magnesium oxide (MgO), interstitial He diffusion, rock-salt, neutral charge state by RPA+ on HSE06's orbitals (remark: this method missed its lab check) => activation energy for 3D migration 0.75 eV
beta-sodium borohydride [P4_2/nmc, tetragonal], interstitial Li atom (Li_i), atomic chemical potentials pinned by the products of host decomposition by r2SCAN with HSE06 band edges (remark: further charges may be stable) => ΔH_f (E_F = E_VBM + E_g/2) 0.05 eV
MgTa2Ir3Sb3 [Cc, monoclinic], N-for-Sb substitution (NSb), site at 0.27 0.42 0.75, multiplicity 4, Wyckoff letter a by DD-RSH-CAM => (3-/2-) defect level above the top of the valence band 0.67 eV, (3-/2-) defect level below the bottom of the conduction band 0.71 eV, (4-/3-) defect level above the top of the valence band 0.97 eV, (4-/3-) defect level below the bottom of the conduction band 0.41 eV
CaYRh [I4mm, tetragonal] by r2SCAN+rVV10 => monolayer thickness between outermost atomic centers 3.29 angstrom, monolayer strain on release from the crystal 0.3 %, interlayer spacing in the crystal 6.60 angstrom, minimum interlayer atom–atom distance 4.04 angstrom
Ba4Sb6O19 [I23, cubic], Mo-for-Sb substitution (MoSb), at the allowed chemical potentials that minimize its formation energy by r2SCAN with HSE06 band edges => ΔH_f (E_F = E_VBM + E_g/2) 1.49 eV
Mg2TeS [P3m1, trigonal] by r2SCAN+rVV10 with HSE06 band edges => p-type pinning level above the valence band edge -0.14 eV, n-type pinning energy below the conduction band minimum -0.57 eV
(0001) Sb4Te3 surface [R-3m, rhombohedral], outermost layer Te, subsurface Sb, Te, Sb, Te and Sb by r2SCAN+rVV10 => outward shift δz of outer Te atoms with respect to mid-slab 0.00 angstrom
Ba2SeS [R-3m, rhombohedral], La-for-Ba substitution (LaBa) by r2SCAN+rVV10 with HSE06 band edges (remark: further charges may be stable) => (0/+) defect level above the top of the valence band 2.87 eV, (0/+) defect level below the bottom of the conduction band 0.04 eV
chalcopyrite copper iron sulfide by r2SCAN meta-GGA => calculated energy band gap 0.48 eV [measured: band gap = 0.53 eV (chalcopyrite)]
KSrF3 [Pmmn], Sr vacancy, in the growth that favours it most by r2SCAN with HSE06 band edges (remark: By its imaginary polar vibration the perfect crystal would distort at 0 K, and these numbers are for the undistorted form) => ΔH_f (E_F = E_VBM + E_g/2) -2.36 eV
Li5NbO5 [C2/m, monoclinic], Li vacancy (VLi), Wyck. 2a, frac. coords. 0 0 0, most defect-favoring growth limit by r2SCAN with HSE06 band edges => ΔH_f (E_F = E_VBM + E_g/2) 0.64 eV
LiNbO3-type ZnGeO3 [R3c], Cr on Zn's site, in the growth that favours it most by r2SCAN with HSE06 band edges (remark: further charges may be stable) => ΔH_f (E_F = E_VBM + E_g/2) -0.97 eV